First-principles data

Crystal & Symmetry & System & Theory & Result \\
\hline
Be$_2$ZnSe$_3$ & Cc & (001) in-plane biaxial strain of +2.4% & DFT-PBEsol & strain energy 10.69 meV/atom; direction-averaged in-plane stress σ$_{ip}$ (positive for tension) 3.702 GPa \\
CdAlSbSe & R3m & (0001) in-plane biaxial strain of -2% & optB88-vdW & strain energy 7.139 meV/atom; direction-averaged in-plane stress σ$_{ip}$ (positive for tension) -1.961 GPa \\
Al$_2$Ga$_2$SbAs$_3$ & Pmm2 & (001) in-plane biaxial strain of +0.75% & DFT (LDA) & strain energy 0.847 meV/atom; direction-averaged in-plane stress σ$_{ip}$ (positive for tension) 0.786 GPa \\
MgFeNi2C & P4/mmm & -1.5% uniaxial strain along [100], other dimensions held & MACE-MPA-0 (machine-learned potential) & strain energy 2.270 meV/atom; uniaxial tensile stress (negative in compression) -4.470 GPa \\
Rb2CsKAg4S4 & C2/m & +1% biaxial strain in the (100) plane & DFT-PBEsol & strain energy 1.873 meV/atom; direction-averaged in-plane stress σ$_{ip}$ (positive for tension) 1.117 GPa \\
Hf$_2$ZrSnSe$_8$ & P3m1 & under +2.4% shear between [11$\bar{2}$0] and [0001] & PET-OMat-S+D3(BJ) (machine-learned potential) & strain energy 0.621 meV/atom; σ$_{shear}$ 0.337 GPa \\
Sc2Se3 & Immm & +1% uniaxial strain along [010], other dimensions held & LAK & strain energy 0.838 meV/atom; uniaxial tensile stress (negative in compression) 1.275 GPa \\
ceria (ceric oxide) & - & (111) in-plane biaxial strain of +0.5% & PET-OMat-S+D3(BJ) (machine-learned potential) & strain energy 0.467 meV/atom; direction-averaged in-plane stress σ$_{ip}$ (positive for tension) 1.112 GPa \\
BeZnTe2 & R3m & +2.4% biaxial strain in the (0001) plane, other dimensions held & MACE-MPA-0 (machine-learned potential) & strain energy 12.36 meV/atom; direction-averaged in-plane stress σ$_{ip}$ (positive for tension) 2.974 GPa \\
ScSnSbTe$_4$ & R3m & uniaxial strain ∥ [0001]: +1% & SCAN+rVV10 & strain energy 0.406 meV/atom; uniaxial tensile stress (negative in compression) 0.418 GPa \\
chalcopyrite AgGaS2 & I-42d & +0.75% uniaxial strain along [001] & N12 & strain energy 0.105 meV/atom; uniaxial tensile stress (negative in compression) 0.286 GPa \\
TaMo$_4$ & I4/m & (001) in-plane biaxial strain of +3.6% & EAM (force field) & strain energy 52.24 meV/atom; direction-averaged in-plane stress σ$_{ip}$ (positive for tension) 13.78 GPa \\